BeF2 (No. 122)
functional: SevenNet-l3i5 (machine-learned potential)
highest zone-centre vibration of the computed cell: 776.4 cm⁻¹

Zn2La3Sr (No. 123)
functional: DFT (PBEsol)
density of states within about 0.2 eV of the Fermi level: 1.248 states/eV per atom
shear modulus (Hill average): 18.71 GPa
Young's modulus (Hill average): 46.89 GPa
elastic constant C11: 57.29 GPa
elastic constant C12: 23.90 GPa
elastic constant C13: 21.89 GPa

Sn3Ge2 (Imm2)
functional: PET-OMat-S (machine-learned potential)
lowest optical phonon at the zone centre (negative if imaginary): 35.99 cm⁻¹

ZnCuAu2 (No. 123)
functional: DFT (PBEsol)
density of states within about 0.2 eV of the Fermi level: 0.278 states/eV per atom
elastic constant C11: 160.8 GPa
elastic constant C12: 154.9 GPa
elastic constant C13: 157.4 GPa
elastic constant C33: 153.0 GPa
elastic constant C44: 68.85 GPa

HfNb3P2 (I4mm)
functional: PET-OMAD-S (machine-learned potential)
remark: without LO-TO splitting
highest zone-center phonon: 368 cm⁻¹

Al4Fe5Si (No. 123), +3% biaxial strain in (110), no Poisson relaxation
functional: DFT (PBEsol)
lowest optical phonon at the zone centre (negative if imaginary): 96.68 cm⁻¹

Ba2ZnCd (P4/mmm)
functional: DFT (r2SCAN)
phonon-limited resistivity at 300 K: 28 μΩ cm

BiSb3Se6 (Pm)
functional: rVV10
formation energy: -0.3 eV per atom

LiIBr2 (R-3m)
functional: DFT (LDA)
remark: without LO-TO splitting
highest zone-center phonon: 245 cm⁻¹

CsInS2 (R-3m)
functional: PET-OMAD-S (machine-learned potential)
elastic constant C44: 21.80 GPa
Poisson's ratio (Hill average): 0.304
longitudinal speed of sound in a polycrystal: 3.870 km/s
transverse speed of sound in a polycrystal: 2.053 km/s
elastic Debye temperature: 230.1 K

Al3Pd2Ag2 (No. 44)
functional: HISS
remark: doubtful: it relaxed to a cell whose proportions differ from the given one's by over 8%
volume: 16 Å³ per atom

AuCaSrAs (No. 216)
functional: PBE0
theoretical smallest direct gap: 1.303 eV